First-principles data

crystal, symmetry, case, method, result
ZrNb5C4N2, #12, NSP calculation, r²SCAN, V/N 11 Å³/atom
ScTi2N3, Immm, dilute Zr solute, r²SCAN, E_sol(Zr) -2.64 eV; enthalpy of solution of Zr at saturation 0.59 eV; Zr solute misfit volume ΔV 6.0 Å^3
NaLuTi2O6, #31, -, r²SCAN, V/N 11 Å³/atom
Ag24Mg7InF48, #2, -, r²SCAN, ρ 5.87 g/cm³; energy above the convex hull of competing phases 30 meV atom⁻¹; cohesive energy 3.54 eV per atom; density of states at the Fermi energy 0.24 per eV per atom